DFT results

With r²SCAN, we obtain for LaNiO3 (R-3c) a spin wave stiffness of 399 meV Å² and an exchange stiffness of 2.8 pJ/m. With r²SCAN, we obtain for Fe3Mg3O8 (R-3m) a spin wave stiffness of 227 meV Å² and an exchange stiffness of 3.7 pJ/m.